[PBE] ordered Sc0.4In0.4Al0.2N (space group No. 44) (remark: without LO-TO splitting): highest optical phonon frequency at Γ = 637 1/cm
[PBE] Fe2Co (space group Fmmm): net magnetic moment μ = 2.29 μB per atom
[PBEsol] NiZnAl4 (space group No. 97), zinc-site gallium, 1 in every 4 substituted: lattice parameter a = 6.055 angstrom, c-axis lattice parameter = 4.801 angstrom, mean dopant–neighbour distance over the 10 closest atoms = 2.566 angstrom, ΔV/V (per-atom volumes) = 0.685 %
[r2SCAN+rVV10] scheelite-type PbWO4, oxygen-site phosphorus, 1 in every 16 substituted (remark: doubtful: it includes the strain energy of another functional's geometry): substitution energy E_sub = 5.91 eV
[PBEsol] InAl5N6 (space group No. 8), neutral missing nitrogen atom (site 6 of 6), 36-atom supercell, referenced to the pure elements: E_form = 4.57 eV
[LDA] Mo2S3Se (space group P3m1), As substituting for S (site 1 of 3), 1 in 12 (remark: doubtful: it includes the strain energy of another functional's geometry): substitution energy E_sub = 1.92 eV
[MACE-MPA-0 (machine-learned potential)] TiNbB4 (space group No. 191), neutral missing niobium atom, 24-atom supercell, referenced to the pure elements: E_form = 3.99 eV
[RPBE+D3] LiBiCl4 (space group No. 12) (remark: doubtful: it includes the strain energy of another functional's geometry): E_f = -1.32 eV/atom
[HSEsol] TiSiO4(100) surface (space group No. 65), film thickness 12.6 Å: calculated minimum direct band gap = 2.865 eV
[PET-OMAD-S (machine-learned potential)] AuInSe2(11-20) surface (space group No. 160), film thickness 4.3 Å: surface formation energy = 0.09 J m⁻²
[r2SCAN+rVV10] ReAg2Cl6 (space group No. 148), 2D sheet, 2-layer stack: electron affinity (EA) = 5.24 eV
[PBE] ordered Zr0.5Ti0.5O2(110) surface (space group No. 26), film thickness 10.8 Å: electron affinity (EA) = 4.20 eV
[optB88-vdW] WMo2(110) surface (space group No. 139), film thickness 4.4 Å: mean density of states in a window of roughly ±0.2 eV centred on E_F = 0.963 states/eV per atom
[r2SCAN] LiI(110) surface (space group No. 225), film thickness 4.3 Å: IP = 6.36 eV [measured: LiI (Fm-3m): ionisation energy = 7.3 eV (photoemission threshold)]
[PBE] β-Si3N4 (space group P63/m), (0001) surface, 7.3 Å film: electron affinity (EA) = 3.95 eV [measured: Si3N4 (amorphous): electron affinity = 2 eV]
[r2SCAN+D3(BJ)] SnPtSe4 (space group No. 10), tin-site zirconium, 1 in every 4 substituted: substitution energy E_sub = -2.54 eV
[LAK] ordered Sc0.5Al0.25Ga0.25N (space group No. 123), neutral aluminum-on-gallium antisite, simulation box of 32 atoms: calculated width of the largest electronic gap close to E_F = 1.106 eV, calculated occupied-unoccupied gap = 1.106 eV
[CHGNet 0.3.0 (machine-learned potential)] NiAs-type CrSb(11-20) surface, film thickness 8.0 Å: surface formation energy = 0.68 J m⁻²
[PBE] W2MoSi6(100) surface (space group No. 12), film thickness 11.8 Å: mean density of states in a window of roughly ±0.2 eV centred on E_F = 0.336 states/eV per atom
[PBEsol] rock-salt PbTe (space group Fm-3m), (001) surface, 12.9 Å film (remark: doubtful: the k-points may have missed a band edge, or a crossing of bands): electron affinity (EA) = 3.56 eV [measured: PbTe (Fm-3m): electron affinity = 4.7 eV]
[PET-OMAD-S (machine-learned potential)] MnP-type NiSi(001) surface (space group No. 62), film thickness 5.5 Å: surface formation energy = 1.94 J m⁻²
[LDA] BiSbSe2Te (space group R3m), sheet, 1 layer (remark: doubtful: it includes the strain energy of another functional's geometry): E_f = -0.17 eV/atom
[r2SCAN] chalcopyrite CuInSe2(110) surface (space group No. 122), film thickness 8.2 Å: electron affinity (EA) = 4.26 eV [measured: CuInSe2 (chalcopyrite, I-42d): electron affinity = 4.6 eV (300 K)]
[PBEsol] AuBiTe4 (space group P2/m): lattice parameter a = 5.859 angstrom, cell length b = 4.187 angstrom, c-axis lattice parameter = 7.375 angstrom